Simulation summary

Within vdW-DF2, a (001) film of MoIr2 (about 11 Å thick ({0001} on the underlying hexagonal axes)) is found to have a theoretical bandgap energy of 0.0 eV.
Within HSE06+D3, a two-dimensional crystal of tetragonal PH4Br (phosphonium bromide) (space group P4/nmm) (3 layers thick) is found to have a theoretical bandgap energy of 4.6 eV.
Within HISS, rhombohedral F6 Mn1 Ni1 (space group R-3) is found to have a largest local magnetic moment (spin contribution) of 2.745 μ_B.
A (11-20) slab of trigonal Ba1 Fe1 O6 Te1 (space group P312) (10.2 Å thick layer) was studied in HLE16, where its net spin moment equals 0.4 Bohr magnetons per atom.
Within HSE06@PBE, a (001) slab of rutile hafnium oxide (9.6 Å thick layer) is found to have a theoretical Eg (direct) of 5.556 eV. Experiment gives bulk HfO2 (phase not stated) a smallest direct gap of 5.9 eV.
Within HISS, a (001) slab of monoclinic Mn2 Ni4 Zn3 (space group C2/m) (7.4 Å thick layer) (remark: doubtful: it includes the strain energy of another functional's geometry) is found to have a specific surface energy of 1.6 J m-2.
A (11-20) slab of rhombohedral Mo1 N1 Ta1 (space group R3m) (5.9 Å thick layer) was studied in DFT-HSE06, where its average DOS within approximately ±0.2 eV of the Fermi level equals 0.418 states/eV per atom.
Within HISS, monoclinic Pb1 S1 Sn1 Te1 (space group Cm) is found to have an electron effective mass of 0.22 m₀.